Relaxed structures from a DFT study of the etch step (*O)2SiF2 + Cl2(g) → (*O)SiClF2 + *OCl (Cl2 breaking the Si-O back bond) on α-quartz SiO2(0001) with 9.7 F per nm²

They can include metastable forms and reference structures, such as a clean host or a free molecule. Learned potentials proposed many of the starting structures, and made any amorphous part.

A slab (Cl2F14H14O70Si35), relaxed in r2SCAN+rVV10 with the first 56 atoms held:
135
Lattice="12.8783 0 0 -6.4392 11.153 0 0 0 25" pbc="T T F"
O 4.898 0.035 6
H 0.004 0.703 6.009
O 0.299 1.628 6
H 8.283 2.296 6.009
O 8.578 3.221 6
H 3.683 3.89 6.009
O 3.978 4.815 6
H -0.916 5.483 6.009
O -0.621 6.408 6
H 7.363 7.076 6.009
O 7.658 8.001 6
H 2.764 8.669 6.009
O 3.058 9.595 6
H -1.836 10.263 6.009
H 6.634 0.006 6.192
H 2.035 1.599 6.192
H 10.314 3.192 6.192
H 5.714 4.786 6.192
H 1.115 6.379 6.192
H -3.484 7.972 6.192
H 4.794 9.565 6.192
O 7.541 0.274 6.441
O 2.942 1.867 6.441
O -1.658 3.46 6.441
O 6.621 5.053 6.441
O 2.022 6.647 6.441
O -2.578 8.24 6.441
O 5.701 9.833 6.441
Si 4.106 0.968 7.098
Si -0.493 2.562 7.098
Si 7.786 4.155 7.098
Si 3.187 5.748 7.098
Si -1.413 7.341 7.098
Si 6.866 8.935 7.098
Si 2.267 10.528 7.098
O 9.677 0.513 7.697
O 5.077 2.107 7.697
O 0.478 3.7 7.697
O 8.757 5.293 7.697
O 4.157 6.887 7.697
O -0.442 8.48 7.697
O -5.042 10.073 7.697
O -0.869 1.538 8.291
O 7.41 3.131 8.291
O 2.81 4.724 8.291
O -1.789 6.317 8.291
O 6.49 7.911 8.291
O 1.891 9.504 8.291
O -2.709 11.097 8.291
Si 10.744 0.739 8.89
Si 6.144 2.333 8.89
Si 1.545 3.926 8.89
Si -3.054 5.519 8.89
Si 5.225 7.113 8.89
Si 0.625 8.706 8.89
Si -3.974 10.299 8.89
O 6.639 0.921 9.491
O 2.042 2.515 9.489
O 10.323 4.108 9.488
O 5.72 5.701 9.488
O 1.121 7.295 9.492
O -3.479 8.887 9.491
O 4.799 10.48 9.489
O 10.047 1.576 10.086
O 5.446 3.169 10.086
O 0.846 4.763 10.085
O 9.126 6.353 10.086
O 4.524 7.947 10.084
O -0.074 9.542 10.085
O -4.67 11.137 10.086
Si 1.719 1.479 10.688
Si 9.996 3.072 10.686
Si 5.393 4.664 10.685
Si 0.793 6.258 10.688
Si -3.809 7.849 10.686
Si 4.472 9.443 10.685
Si -0.126 11.037 10.688
O 4.849 0.147 11.308
O 0.254 1.744 11.306
O 8.53 3.34 11.298
O 3.927 4.931 11.3
O -0.673 6.526 11.304
O 7.599 8.106 11.293
O 3.005 9.707 11.299
O 7.404 0.076 11.865
O 2.811 1.677 11.862
O -1.794 3.263 11.866
O 6.482 4.857 11.864
O 1.881 6.449 11.868
O -2.725 8.04 11.87
O 5.559 9.632 11.865
Si 4.111 0.964 12.494
Si -0.486 2.558 12.491
Si 7.792 4.155 12.485
Si 3.191 5.745 12.488
Si -1.414 7.339 12.49
Si 6.869 8.925 12.482
Si 2.271 10.523 12.487
O 9.687 0.499 13.098
O 5.091 2.089 13.11
O 0.485 3.691 13.105
O 8.765 5.289 13.093
O 4.164 6.878 13.098
O -0.443 8.476 13.101
O -5.027 10.055 13.077
O -0.869 1.545 13.686
O 7.416 3.142 13.681
O 2.812 4.734 13.686
O -1.791 6.33 13.69
O 6.49 7.917 13.683
O 1.889 9.508 13.683
O -2.723 11.108 13.686
Si 10.809 0.646 14.244
Si 6.226 2.233 14.245
Si 1.616 3.829 14.244
Si -2.995 5.432 14.244
Si 5.289 7.021 14.242
Si 0.685 8.617 14.24
Si -3.929 10.22 14.246
F 6.818 0.823 14.616
F 2.188 2.415 14.626
F 10.449 4.018 14.639
F 5.854 5.606 14.636
F 1.243 7.204 14.646
F 4.938 10.386 14.639
F -3.363 8.815 14.67
F 10.183 1.272 15.531
F 5.616 2.854 15.541
F 1 4.446 15.541
F 9.257 6.058 15.53
F 4.666 7.646 15.531
F 0.064 9.25 15.531
F -4.608 10.859 15.499
Cl -1.707 11.11 16.987
Cl 3.541 1.322 17.816

A slab (Cl2F14H14O70Si35), relaxed in r2SCAN+rVV10 with the first 56 atoms held:
135
Lattice="12.8783 0 0 -6.4392 11.153 0 0 0 25" pbc="T T F"
O 4.898 0.035 6
H 0.004 0.703 6.009
O 0.299 1.628 6
H 8.283 2.296 6.009
O 8.578 3.221 6
H 3.683 3.89 6.009
O 3.978 4.815 6
H -0.916 5.483 6.009
O -0.621 6.408 6
H 7.363 7.076 6.009
O 7.658 8.001 6
H 2.764 8.669 6.009
O 3.058 9.595 6
H -1.836 10.263 6.009
H 6.634 0.006 6.192
H 2.035 1.599 6.192
H 10.314 3.192 6.192
H 5.714 4.786 6.192
H 1.115 6.379 6.192
H -3.484 7.972 6.192
H 4.794 9.565 6.192
O 7.541 0.274 6.441
O 2.942 1.867 6.441
O -1.658 3.46 6.441
O 6.621 5.053 6.441
O 2.022 6.647 6.441
O -2.578 8.24 6.441
O 5.701 9.833 6.441
Si 4.106 0.968 7.098
Si -0.493 2.562 7.098
Si 7.786 4.155 7.098
Si 3.187 5.748 7.098
Si -1.413 7.341 7.098
Si 6.866 8.935 7.098
Si 2.267 10.528 7.098
O 9.677 0.513 7.697
O 5.077 2.107 7.697
O 0.478 3.7 7.697
O 8.757 5.293 7.697
O 4.157 6.887 7.697
O -0.442 8.48 7.697
O -5.042 10.073 7.697
O -0.869 1.538 8.291
O 7.41 3.131 8.291
O 2.81 4.724 8.291
O -1.789 6.317 8.291
O 6.49 7.911 8.291
O 1.891 9.504 8.291
O -2.709 11.097 8.291
Si 10.744 0.739 8.89
Si 6.144 2.333 8.89
Si 1.545 3.926 8.89
Si -3.054 5.519 8.89
Si 5.225 7.113 8.89
Si 0.625 8.706 8.89
Si -3.974 10.299 8.89
O 6.64 0.921 9.49
O 2.041 2.514 9.491
O 10.32 4.108 9.491
O 5.72 5.701 9.49
O 1.119 7.294 9.491
O -3.473 8.888 9.487
O 4.801 10.481 9.489
O 10.045 1.575 10.085
O 5.446 3.169 10.085
O 0.846 4.762 10.085
O 9.126 6.357 10.085
O 4.527 7.949 10.086
O -0.073 9.542 10.085
O -4.672 11.134 10.086
Si 1.715 1.477 10.687
Si 9.993 3.07 10.687
Si 5.395 4.664 10.687
Si 0.793 6.256 10.687
Si -3.802 7.853 10.684
Si 4.474 9.444 10.686
Si -0.125 11.037 10.686
O 4.848 0.149 11.301
O 0.248 1.741 11.302
O 8.527 3.336 11.302
O 3.929 4.928 11.303
O -0.672 6.52 11.306
O 7.611 8.127 11.295
O 3.008 9.709 11.299
O 7.403 0.076 11.866
O 2.803 1.668 11.866
O -1.797 3.261 11.866
O 6.484 4.858 11.865
O 1.882 6.448 11.866
O -2.714 8.045 11.865
O 5.562 9.639 11.865
Si 4.11 0.962 12.489
Si -0.489 2.556 12.489
Si 7.791 4.152 12.489
Si 3.189 5.741 12.489
Si -1.409 7.339 12.491
Si 6.872 8.935 12.485
Si 2.272 10.525 12.487
O 9.687 0.504 13.096
O 5.086 2.095 13.098
O 0.486 3.689 13.097
O 8.766 5.285 13.097
O 4.161 6.875 13.1
O -0.431 8.471 13.097
O -5.039 10.067 13.106
O -0.868 1.544 13.686
O 7.408 3.141 13.686
O 2.809 4.73 13.686
O -1.792 6.333 13.691
O 6.491 7.91 13.669
O 1.894 9.513 13.684
O -2.709 11.101 13.683
Si 10.807 0.649 14.244
Si 6.208 2.242 14.243
Si 1.607 3.833 14.244
Si -2.992 5.431 14.246
Si 5.295 7.015 14.234
Si 0.692 8.617 14.242
Si -3.914 10.212 14.25
F 6.778 0.83 14.639
F 2.176 2.421 14.639
F 10.46 4.018 14.636
F 5.856 5.602 14.634
F 1.258 7.204 14.64
F -3.349 8.799 14.645
F 4.931 10.388 14.643
F 10.18 1.278 15.529
F 5.581 2.868 15.53
F 0.981 4.461 15.53
F 9.258 6.05 15.534
F 4.669 7.647 15.525
F 0.069 9.245 15.529
F -4.528 10.858 15.532
Cl 6.98 8.217 17.14
Cl -4.088 8.413 17.948

A slab (Cl2F14H14O70Si35), relaxed in r2SCAN+rVV10 with the first 56 atoms held:
135
Lattice="12.8783 0 0 -6.4392 11.153 0 0 0 25" pbc="T T F"
O 4.898 0.035 6
H 0.004 0.703 6.009
O 0.299 1.628 6
H 8.283 2.296 6.009
O 8.578 3.221 6
H 3.683 3.89 6.009
O 3.978 4.815 6
H -0.916 5.483 6.009
O -0.621 6.408 6
H 7.363 7.076 6.009
O 7.658 8.001 6
H 2.764 8.669 6.009
O 3.058 9.595 6
H -1.836 10.263 6.009
H 6.634 0.006 6.192
H 2.035 1.599 6.192
H 10.314 3.192 6.192
H 5.714 4.786 6.192
H 1.115 6.379 6.192
H -3.484 7.972 6.192
H 4.794 9.565 6.192
O 7.541 0.274 6.441
O 2.942 1.867 6.441
O -1.658 3.46 6.441
O 6.621 5.053 6.441
O 2.022 6.647 6.441
O -2.578 8.24 6.441
O 5.701 9.833 6.441
Si 4.106 0.968 7.098
Si -0.493 2.562 7.098
Si 7.786 4.155 7.098
Si 3.187 5.748 7.098
Si -1.413 7.341 7.098
Si 6.866 8.935 7.098
Si 2.267 10.528 7.098
O 9.677 0.513 7.697
O 5.077 2.107 7.697
O 0.478 3.7 7.697
O 8.757 5.293 7.697
O 4.157 6.887 7.697
O -0.442 8.48 7.697
O -5.042 10.073 7.697
O -0.869 1.538 8.291
O 7.41 3.131 8.291
O 2.81 4.724 8.291
O -1.789 6.317 8.291
O 6.49 7.911 8.291
O 1.891 9.504 8.291
O -2.709 11.097 8.291
Si 10.744 0.739 8.89
Si 6.144 2.333 8.89
Si 1.545 3.926 8.89
Si -3.054 5.519 8.89
Si 5.225 7.113 8.89
Si 0.625 8.706 8.89
Si -3.974 10.299 8.89
O 6.644 0.922 9.489
O 2.04 2.514 9.489
O 10.32 4.108 9.491
O 5.72 5.701 9.49
O 1.12 7.294 9.49
O -3.474 8.888 9.487
O 4.799 10.481 9.491
O 10.044 1.575 10.085
O 5.445 3.169 10.085
O 0.846 4.762 10.085
O 9.125 6.357 10.084
O 4.526 7.948 10.085
O -0.073 9.542 10.085
O -4.673 11.134 10.086
Si 1.714 1.477 10.686
Si 9.991 3.07 10.687
Si 5.392 4.663 10.686
Si 0.792 6.257 10.686
Si -3.804 7.852 10.684
Si 4.473 9.444 10.687
Si -0.124 11.038 10.685
O 4.848 0.153 11.296
O 0.247 1.742 11.3
O 8.524 3.335 11.299
O 3.926 4.93 11.3
O -0.674 6.522 11.301
O 7.608 8.126 11.294
O 3.006 9.707 11.302
O 7.401 0.075 11.867
O 2.802 1.67 11.865
O -1.8 3.259 11.868
O 6.479 4.856 11.867
O 1.879 6.447 11.867
O -2.719 8.042 11.866
O 5.56 9.637 11.867
Si 4.11 0.964 12.485
Si -0.491 2.555 12.489
Si 7.788 4.15 12.487
Si 3.187 5.741 12.489
Si -1.412 7.336 12.488
Si 6.87 8.932 12.486
Si 2.269 10.521 12.49
O 9.684 0.498 13.102
O 5.084 2.096 13.098
O 0.482 3.687 13.099
O 8.763 5.282 13.094
O 4.158 6.874 13.102
O -0.438 8.468 13.098
O -5.042 10.064 13.107
O -0.869 1.539 13.684
O 7.408 3.138 13.684
O 2.808 4.727 13.684
O -1.791 6.323 13.684
O 6.491 7.905 13.669
O 1.886 9.509 13.686
O -2.708 11.098 13.675
Si 10.808 0.644 14.246
Si 6.207 2.24 14.243
Si 1.605 3.833 14.244
Si -2.995 5.428 14.243
Si 5.292 7.014 14.236
Si 0.684 8.613 14.245
Si -3.912 10.212 14.246
F 6.776 0.826 14.635
F 2.172 2.42 14.64
F 10.45 4.015 14.639
F 5.85 5.601 14.638
F 1.252 7.201 14.641
F -3.349 8.797 14.639
F 4.936 10.384 14.644
F 10.186 1.273 15.533
F 5.584 2.864 15.531
F 0.982 4.462 15.53
F 9.256 6.057 15.527
F 4.671 7.651 15.526
F 0.057 9.24 15.531
F -4.521 10.863 15.527
Cl 7.051 8.247 17.118
Cl -4.006 8.426 17.901

A slab (Cl2F14H14O70Si35), relaxed in r2SCAN+rVV10 with the first 56 atoms held:
135
Lattice="12.8783 0 0 -6.4392 11.153 0 0 0 25" pbc="T T F"
O 4.898 0.035 6
H 0.004 0.703 6.009
O 0.299 1.628 6
H 8.283 2.296 6.009
O 8.578 3.221 6
H 3.683 3.89 6.009
O 3.978 4.815 6
H -0.916 5.483 6.009
O -0.621 6.408 6
H 7.363 7.076 6.009
O 7.658 8.001 6
H 2.764 8.669 6.009
O 3.058 9.595 6
H -1.836 10.263 6.009
H 6.634 0.006 6.192
H 2.035 1.599 6.192
H 10.314 3.192 6.192
H 5.714 4.786 6.192
H 1.115 6.379 6.192
H -3.484 7.972 6.192
H 4.794 9.565 6.192
O 7.541 0.274 6.441
O 2.942 1.867 6.441
O -1.658 3.46 6.441
O 6.621 5.053 6.441
O 2.022 6.647 6.441
O -2.578 8.24 6.441
O 5.701 9.833 6.441
Si 4.106 0.968 7.098
Si -0.493 2.562 7.098
Si 7.786 4.155 7.098
Si 3.187 5.748 7.098
Si -1.413 7.341 7.098
Si 6.866 8.935 7.098
Si 2.267 10.528 7.098
O 9.677 0.513 7.697
O 5.077 2.107 7.697
O 0.478 3.7 7.697
O 8.757 5.293 7.697
O 4.157 6.887 7.697
O -0.442 8.48 7.697
O -5.042 10.073 7.697
O -0.869 1.538 8.291
O 7.41 3.131 8.291
O 2.81 4.724 8.291
O -1.789 6.317 8.291
O 6.49 7.911 8.291
O 1.891 9.504 8.291
O -2.709 11.097 8.291
Si 10.744 0.739 8.89
Si 6.144 2.333 8.89
Si 1.545 3.926 8.89
Si -3.054 5.519 8.89
Si 5.225 7.113 8.89
Si 0.625 8.706 8.89
Si -3.974 10.299 8.89
O 10.325 4.094 9.446
O 6.576 0.908 9.505
O 5.722 5.699 9.472
O 1.128 7.298 9.481
O -3.461 8.885 9.471
O 4.826 10.485 9.484
O 2.013 2.537 9.578
O 10.047 1.573 10.086
O 5.46 3.179 10.085
O 0.832 4.781 10.069
O 9.158 6.348 10.101
O 4.523 7.947 10.082
O -0.097 9.528 10.082
O -4.659 11.146 10.089
Si 10.016 3.078 10.661
Si 5.413 4.674 10.681
Si 0.807 6.268 10.681
Si -3.764 7.853 10.675
Si 4.478 9.446 10.672
Si -0.166 11.015 10.703
Si 1.735 1.461 10.766
O 7.621 8.086 11.239
O 8.556 3.364 11.282
O 3.956 4.932 11.315
O -0.641 6.549 11.334
O 3.009 9.738 11.254
O 4.837 0.077 11.41
O 0.281 1.68 11.45
O 7.396 0.07 11.838
O -1.748 3.305 11.803
O 6.522 4.914 11.832
O 1.921 6.471 11.832
O 2.838 1.618 11.946
O -2.685 8.076 11.855
O 5.552 9.596 11.873
Si 7.848 4.239 12.442
Si 6.884 8.879 12.425
Si 2.285 10.558 12.441
Si -0.5 2.599 12.536
Si 3.217 5.774 12.479
Si -1.369 7.407 12.495
Si 4.182 0.992 12.581
O -4.876 9.994 12.895
O 9.665 0.587 12.998
O 5.218 2.179 12.991
O 8.846 5.381 12.996
O 0.492 3.741 13.101
O 4.196 6.911 13.076
O -0.374 8.531 13.097
O 7.489 3.295 13.695
O 2.819 4.789 13.69
O -1.768 6.45 13.733
O 6.538 7.91 13.66
O 1.974 9.541 13.652
O 11.836 1.747 13.797
O 3.936 0.156 13.942
Si 6.324 2.308 14.164
Si -2.977 5.516 14.205
Si 5.302 7.067 14.236
Si 0.8 8.608 14.203
Si 10.562 0.912 14.292
Si 1.593 3.936 14.26
Cl -5.439 10.807 14.262
F 6.979 0.909 14.463
F 1.371 7.174 14.502
F 10.495 4.121 14.604
F 2.156 2.547 14.722
F 5.828 5.656 14.687
F 4.573 10.73 14.983
F 9.73 1.695 15.359
F 5.647 2.823 15.474
F 0.94 4.612 15.508
F 9.184 6.09 15.47
F 4.681 7.77 15.483
Si -2.588 10.911 15.501
F 0.259 9.156 15.559
Cl -2.942 8.943 15.691
F 5.204 0.11 16.205
F 2.781 0.563 16.315

A slab (Cl2F14H14O70Si35), relaxed in r2SCAN+rVV10 with the first 56 atoms held:
135
Lattice="12.8783 0 0 -6.4392 11.153 0 0 0 25" pbc="T T F"
O 4.898 0.035 6
H 0.004 0.703 6.009
O 0.299 1.628 6
H 8.283 2.296 6.009
O 8.578 3.221 6
H 3.683 3.89 6.009
O 3.978 4.815 6
H -0.916 5.483 6.009
O -0.621 6.408 6
H 7.363 7.076 6.009
O 7.658 8.001 6
H 2.764 8.669 6.009
O 3.058 9.595 6
H -1.836 10.263 6.009
H 6.634 0.006 6.192
H 2.035 1.599 6.192
H 10.314 3.192 6.192
H 5.714 4.786 6.192
H 1.115 6.379 6.192
H -3.484 7.972 6.192
H 4.794 9.565 6.192
O 7.541 0.274 6.441
O 2.942 1.867 6.441
O -1.658 3.46 6.441
O 6.621 5.053 6.441
O 2.022 6.647 6.441
O -2.578 8.24 6.441
O 5.701 9.833 6.441
Si 4.106 0.968 7.098
Si -0.493 2.562 7.098
Si 7.786 4.155 7.098
Si 3.187 5.748 7.098
Si -1.413 7.341 7.098
Si 6.866 8.935 7.098
Si 2.267 10.528 7.098
O 9.677 0.513 7.697
O 5.077 2.107 7.697
O 0.478 3.7 7.697
O 8.757 5.293 7.697
O 4.157 6.887 7.697
O -0.442 8.48 7.697
O -5.042 10.073 7.697
O -0.869 1.538 8.291
O 7.41 3.131 8.291
O 2.81 4.724 8.291
O -1.789 6.317 8.291
O 6.49 7.911 8.291
O 1.891 9.504 8.291
O -2.709 11.097 8.291
Si 10.744 0.739 8.89
Si 6.144 2.333 8.89
Si 1.545 3.926 8.89
Si -3.054 5.519 8.89
Si 5.225 7.113 8.89
Si 0.625 8.706 8.89
Si -3.974 10.299 8.89
O 6.571 0.908 9.511
O 10.328 4.101 9.462
O 5.727 5.699 9.466
O 1.127 7.296 9.476
O -3.452 8.887 9.466
O 4.813 10.483 9.49
O 2.024 2.536 9.569
O 10.046 1.579 10.084
O 5.462 3.18 10.085
O 0.828 4.775 10.068
O 9.153 6.353 10.096
O 4.517 7.942 10.08
O -0.096 9.528 10.084
O -4.654 11.145 10.093
Si 10.014 3.08 10.672
Si 5.414 4.675 10.675
Si 0.802 6.264 10.675
Si -3.767 7.859 10.67
Si 4.459 9.439 10.672
Si -0.165 11.014 10.709
Si 1.747 1.465 10.76
O 7.615 8.114 11.218
O 8.557 3.375 11.298
O 3.954 4.933 11.3
O -0.647 6.548 11.322
O 2.989 9.716 11.258
O 4.841 0.071 11.426
O 0.291 1.693 11.433
O 7.4 0.069 11.841
O -1.757 3.29 11.827
O 6.518 4.922 11.83
O 1.917 6.462 11.824
O 2.849 1.628 11.94
O -2.692 8.076 11.856
O 5.525 9.589 11.88
Si 7.847 4.261 12.449
Si 6.868 8.88 12.415
Si 2.281 10.547 12.45
Si -0.491 2.589 12.533
Si 3.214 5.764 12.47
Si -1.371 7.404 12.487
Si 4.187 1.001 12.588
O -4.929 10.022 12.9
O 9.683 0.563 12.997
O 5.234 2.181 12.988
O 8.83 5.416 12.997
O 0.481 3.74 13.114
O 4.187 6.9 13.076
O -0.367 8.522 13.088
O 6.54 7.883 13.632
O 7.484 3.329 13.711
O 2.829 4.762 13.671
O -1.764 6.448 13.726
O 1.963 9.54 13.67
O 11.883 1.695 13.78
O 3.921 0.191 13.96
Si 6.34 2.311 14.161
Si -3.037 5.622 14.236
Si 5.303 7.053 14.225
Si 0.812 8.562 14.192
Si 10.603 0.87 14.28
Si 1.607 3.911 14.251
F 7.032 0.925 14.435
F 1.406 7.125 14.434
Cl -5.325 10.626 14.427
F 2.166 2.507 14.679
F 5.821 5.642 14.683
F 10.347 4.241 14.781
F 4.605 10.677 14.954
F 9.797 1.665 15.357
F 9.108 6.371 15.395
F -2.682 9.253 15.42
F 5.652 2.78 15.484
F 0.99 4.57 15.526
F 4.696 7.768 15.474
Si -2.505 10.813 15.481
F 0.271 9.022 15.579
F -1.104 11.13 16.106
Cl 2.669 0.461 16.838

A slab (Cl2F14H14O70Si35), relaxed in r2SCAN+rVV10 with the first 56 atoms held:
135
Lattice="12.8783 0 0 -6.4392 11.153 0 0 0 25" pbc="T T F"
O 4.898 0.035 6
H 0.004 0.703 6.009
O 0.299 1.628 6
H 8.283 2.296 6.009
O 8.578 3.221 6
H 3.683 3.89 6.009
O 3.978 4.815 6
H -0.916 5.483 6.009
O -0.621 6.408 6
H 7.363 7.076 6.009
O 7.658 8.001 6
H 2.764 8.669 6.009
O 3.058 9.595 6
H -1.836 10.263 6.009
H 6.634 0.006 6.192
H 2.035 1.599 6.192
H 10.314 3.192 6.192
H 5.714 4.786 6.192
H 1.115 6.379 6.192
H -3.484 7.972 6.192
H 4.794 9.565 6.192
O 7.541 0.274 6.441
O 2.942 1.867 6.441
O -1.658 3.46 6.441
O 6.621 5.053 6.441
O 2.022 6.647 6.441
O -2.578 8.24 6.441
O 5.701 9.833 6.441
Si 4.106 0.968 7.098
Si -0.493 2.562 7.098
Si 7.786 4.155 7.098
Si 3.187 5.748 7.098
Si -1.413 7.341 7.098
Si 6.866 8.935 7.098
Si 2.267 10.528 7.098
O 9.677 0.513 7.697
O 5.077 2.107 7.697
O 0.478 3.7 7.697
O 8.757 5.293 7.697
O 4.157 6.887 7.697
O -0.442 8.48 7.697
O -5.042 10.073 7.697
O -0.869 1.538 8.291
O 7.41 3.131 8.291
O 2.81 4.724 8.291
O -1.789 6.317 8.291
O 6.49 7.911 8.291
O 1.891 9.504 8.291
O -2.709 11.097 8.291
Si 10.744 0.739 8.89
Si 6.144 2.333 8.89
Si 1.545 3.926 8.89
Si -3.054 5.519 8.89
Si 5.225 7.113 8.89
Si 0.625 8.706 8.89
Si -3.974 10.299 8.89
O 10.335 4.094 9.436
O 6.563 0.91 9.519
O 5.727 5.7 9.467
O 1.128 7.298 9.478
O -3.464 8.882 9.463
O 4.812 10.481 9.485
O 2.013 2.54 9.59
O 10.055 1.579 10.09
O 5.461 3.184 10.082
O 0.828 4.779 10.065
O 9.164 6.34 10.104
O 4.518 7.943 10.08
O -0.091 9.532 10.086
O -4.658 11.149 10.088
Si 10.031 3.088 10.66
Si 5.418 4.677 10.678
Si 0.804 6.265 10.676
Si -3.765 7.848 10.664
Si 4.475 9.44 10.674
Si -0.159 11.016 10.722
Si 1.74 1.46 10.776
O 7.613 8.055 11.217
O 8.577 3.392 11.287
O 3.96 4.937 11.309
O -0.649 6.538 11.319
O 3.015 9.721 11.283
O 4.858 0.065 11.466
O 0.288 1.68 11.47
O 7.421 0.081 11.839
O -1.731 3.322 11.799
O 6.528 4.925 11.826
O 1.919 6.465 11.825
O -2.686 8.084 11.841
O 5.564 9.594 11.859
O 2.845 1.603 11.957
Si 7.863 4.271 12.439
Si 6.892 8.865 12.399
Si -0.487 2.62 12.542
Si 3.223 5.781 12.472
Si -1.366 7.413 12.473
Si 2.298 10.563 12.46
Si 4.195 1.008 12.613
O -4.848 9.971 12.838
O 9.698 0.578 13.011
O 5.221 2.221 12.971
O 8.839 5.428 12.998
O -0.347 8.532 13.043
O 0.516 3.756 13.1
O 4.198 6.925 13.061
O 6.547 7.911 13.645
O 7.504 3.322 13.689
O 2.842 4.795 13.689
O -1.764 6.483 13.73
O 1.962 9.57 13.688
O 11.824 1.816 13.826
O 3.969 0.237 14.02
Cl -5.475 10.837 14.144
Si 6.316 2.362 14.151
Si -3.042 5.666 14.242
Si 5.299 7.088 14.225
Si 0.802 8.586 14.175
Si 10.556 0.965 14.314
Si 1.613 3.948 14.263
F 1.405 7.159 14.444
F 6.944 0.954 14.475
F 2.171 2.559 14.734
F 5.81 5.681 14.701
F 10.343 4.301 14.822
F 4.586 10.822 15.065
F 9.68 1.766 15.33
F 5.636 2.914 15.445
F 9.087 6.437 15.375
F 0.961 4.629 15.509
F 4.672 7.818 15.455
F 0.202 9.05 15.537
F -2.916 9.342 15.457
Si -2.679 10.894 15.544
F 2.539 0.411 16.268
Cl 5.274 0.13 16.799

A slab (Cl2F14H14O70Si35), relaxed in r2SCAN+rVV10 with the first 56 atoms held:
135
Lattice="12.8783 0 0 -6.4392 11.153 0 0 0 25" pbc="T T F"
O 4.898 0.035 6
H 0.004 0.703 6.009
O 0.299 1.628 6
H 8.283 2.296 6.009
O 8.578 3.222 6
H 3.683 3.89 6.009
O 3.978 4.815 6
H -0.916 5.483 6.009
O -0.621 6.408 6
H 7.363 7.076 6.009
O 7.658 8.001 6
H 2.764 8.669 6.009
O 3.058 9.595 6
H -1.836 10.263 6.009
H 6.634 0.006 6.192
H 2.035 1.599 6.192
H 10.314 3.192 6.192
H 5.714 4.786 6.192
H 1.115 6.379 6.192
H -3.484 7.972 6.192
H 4.794 9.565 6.192
O 7.541 0.274 6.441
O 2.942 1.867 6.441
O -1.658 3.46 6.441
O 6.621 5.054 6.441
O 2.022 6.647 6.441
O -2.578 8.24 6.441
O 5.701 9.833 6.441
Si 4.106 0.968 7.098
Si -0.493 2.562 7.098
Si 7.786 4.155 7.098
Si 3.186 5.748 7.098
Si -1.413 7.342 7.098
Si 6.866 8.935 7.098
Si 2.267 10.528 7.098
O 9.677 0.514 7.697
O 5.077 2.107 7.697
O 0.478 3.7 7.697
O 8.757 5.293 7.697
O 4.157 6.887 7.697
O -0.442 8.48 7.697
O -5.042 10.073 7.697
O -0.869 1.538 8.291
O 7.41 3.131 8.291
O 2.81 4.724 8.291
O -1.789 6.317 8.291
O 6.49 7.911 8.291
O 1.891 9.504 8.291
O -2.709 11.097 8.291
Si 10.744 0.739 8.89
Si 6.144 2.333 8.89
Si 1.545 3.926 8.89
Si -3.054 5.519 8.89
Si 5.224 7.113 8.89
Si 0.625 8.706 8.89
Si -3.974 10.299 8.89
O 10.335 4.093 9.436
O 6.563 0.91 9.52
O 5.726 5.7 9.466
O 1.127 7.298 9.479
O -3.464 8.881 9.462
O 4.811 10.48 9.484
O 2.013 2.54 9.589
O 10.057 1.578 10.091
O 5.462 3.184 10.083
O 0.829 4.778 10.066
O 9.164 6.339 10.104
O 4.518 7.942 10.082
O -0.09 9.533 10.087
O -4.658 11.149 10.089
Si 10.032 3.088 10.66
Si 5.42 4.678 10.678
Si 0.805 6.264 10.677
Si -3.763 7.848 10.664
Si 4.476 9.44 10.674
Si -0.157 11.016 10.723
Si 1.741 1.46 10.777
O 7.615 8.056 11.218
O 8.579 3.39 11.289
O 3.963 4.938 11.311
O -0.647 6.536 11.324
O 3.017 9.719 11.285
O 4.861 0.066 11.468
O 0.29 1.68 11.472
O 7.425 0.082 11.839
O -1.728 3.323 11.799
O 6.531 4.927 11.824
O 1.922 6.467 11.824
O -2.683 8.085 11.839
O 5.566 9.595 11.857
O 2.847 1.604 11.956
Si 7.865 4.272 12.439
Si 6.894 8.867 12.399
Si -0.485 2.621 12.543
Si 3.225 5.782 12.473
Si -1.365 7.415 12.474
Si 2.3 10.563 12.462
Si 4.196 1.009 12.614
O -4.847 9.973 12.839
O 9.702 0.577 13.012
O 5.221 2.223 12.972
O 8.842 5.428 12.996
O -0.346 8.535 13.043
O 0.518 3.757 13.101
O 4.2 6.927 13.063
O 6.548 7.914 13.646
O 7.505 3.325 13.689
O 2.844 4.798 13.691
O -1.766 6.49 13.733
O 1.963 9.573 13.691
O 11.825 1.82 13.828
O 3.969 0.239 14.021
Cl -5.476 10.838 14.145
Si 6.317 2.364 14.152
Si -3.044 5.672 14.244
Si 5.303 7.087 14.225
Si 0.802 8.588 14.175
Si 10.556 0.969 14.316
Si 1.616 3.949 14.263
F 1.403 7.159 14.444
F 6.945 0.956 14.474
F 2.176 2.558 14.731
F 5.817 5.679 14.695
F 10.341 4.31 14.831
F 4.586 10.831 15.073
F 9.676 1.774 15.325
F 5.637 2.916 15.446
F 9.078 6.446 15.371
F 0.965 4.626 15.511
F 4.677 7.813 15.459
F 0.201 9.051 15.538
F -2.911 9.343 15.457
Si -2.677 10.895 15.544
F 2.539 0.409 16.269
Cl 5.276 0.133 16.799
